Calculated properties

According to r²SCAN, GaNa3O5 (P-1) has a magnetic moment of 0.00 μB per atom.

At the r²SCAN level, AsSSi2Zr2 (P4/nmm) shows a magnetic moment of 0.00 μB per atom.

According to r²SCAN, Co12Cr2La2Si3 (R-3m) has a magnetic moment of 0.85 μB per atom.

According to r²SCAN, BCd2Fe3 (P4_132) has a magnetic moment of 1.21 μB per atom.

At the r²SCANh level, La2O2Te2Zn (P4_2/nmc) shows a magnetic moment of 0.00 μB per atom.

At the r²SCAN level, N21Na6Ti14 (P-3) shows a magnetic moment of 0.00 μB per atom.

At the HSE level, GaNb3O9 (Pmc2_1) shows a magnetic moment of 0.00 μB per atom.

According to r²SCAN+rVV10, KY3Te4 (R-3m) has a magnetic moment of 0.00 μB per atom.

According to vdW-DF3-opt2, Te3Y2 (R-3m) has a magnetic moment of 0.00 μB per atom.

At the r²SCAN level, MgZnAs2 (P212121) shows a magnetic moment of 0.00 μB per atom.

At the r²SCAN level, Pt2GeSi (Pmn21) shows a magnetic moment of 0.00 μB per atom.

According to r²SCAN, N4Re2Zn (P6_3/mmc) has a magnetic moment of 0.00 μB per atom.

According to r²SCAN, Fe5Ge6Mn7 (Amm2) has a magnetic moment of 1.81 μB per atom.

At the r²SCAN level, CoS (R3m) shows a magnetic moment of 0.00 μB per atom.

According to r²SCAN, Cu7Se4 (Pnma) has a magnetic moment of 0.00 μB per atom.

At the r²SCAN level, NbVC2 (R-3m) (remark: the magnetic order is undecided) shows a magnetic moment of 0.00 μB per atom.

At the r²SCAN+rVV10 level, Au2Y (I4/mmm) shows a magnetic moment of 0.00 μB per atom.

According to HSE, Cd4SeTe3 (I-42m) has a magnetic moment of 0.00 μB per atom.

At the r²SCAN level, Mg3N9Sc7 (Amm2) shows a magnetic moment of 0.00 μB per atom.

According to r²SCAN, IrOs (P4/mmm) has a magnetic moment of 0.00 μB per atom.

According to GGA-PBEsol, Al8IrNi8Si2 (R-3m) has a magnetic moment of 0.00 μB per atom.

At the r²SCAN+rVV10 level, PtRa2 (R3m) shows a magnetic moment of 0.00 μB per atom.

According to r²SCAN, Sn2Ta4VW2 (I4/mmm) has a magnetic moment of 0.00 μB per atom.

At the r²SCAN level, Hf8N9Sc2Sn2 (P4/mmm) shows a magnetic moment of 0.00 μB per atom.